crystal  space group  method  result
ZnCoON  P4/nmm, No. 129  r2SCAN  rms displacement along one axis at 0 K (Zn) 0.045 Å; rms displacement along one axis at 0 K (Co) 0.038 Å; rms displacement along one axis at 0 K (O) 0.056 Å; rms displacement along one axis at 0 K (N) 0.055 Å
Y3IrO6  R-3  r2SCAN  rms displacement along one axis at 0 K (Y) 0.035 Å; rms displacement along one axis at 0 K (Ir) 0.026 Å; rms displacement along one axis at 0 K (O) 0.055 Å
ZnPdF6  R-3  r2SCAN  rms displacement along one axis at 0 K (Zn) 0.043 Å; rms displacement along one axis at 0 K (Pd) 0.033 Å; rms displacement along one axis at 0 K (F) 0.062 Å
GeV₄Te₄S₄  F4̄3m, No. 216  r2SCAN  rms displacement along one axis at 0 K (Ge) 0.040 Å; rms displacement along one axis at 0 K (V) 0.045 Å; rms displacement along one axis at 0 K (Te) 0.038 Å; rms displacement along one axis at 0 K (S) 0.052 Å
Lu6Ge4O17  P2/c  r2SCAN  rms displacement along one axis at 0 K (Lu) 0.030 Å; rms displacement along one axis at 0 K (Ge) 0.034 Å; rms displacement along one axis at 0 K (O) 0.057 Å
ordered BaTe₀.₅Se₀.₅  R3̄m, No. 166  r2SCAN+rVV10  rms displacement along one axis at 0 K (Ba) 0.041 Å; rms displacement along one axis at 0 K (Te) 0.042 Å; rms displacement along one axis at 0 K (Se) 0.047 Å
BaY₂Si₃O₁₀  P2₁/m, No. 11  r2SCAN  rms displacement along one axis at 0 K (Ba) 0.039 Å; rms displacement along one axis at 0 K (Y) 0.036 Å; rms displacement along one axis at 0 K (Si) 0.041 Å; rms displacement along one axis at 0 K (O) 0.059 Å
Ba3Ta2MoO9  P-3m1  r2SCAN+U  rms displacement along one axis at 0 K (Ba) 0.035 Å; rms displacement along one axis at 0 K (Ta) 0.026 Å; rms displacement along one axis at 0 K (Mo) 0.030 Å; rms displacement along one axis at 0 K (O) 0.057 Å